## AgSbCl4 (C2/m)
LDA (VWN) results
calculated energy gap: 1.51 eV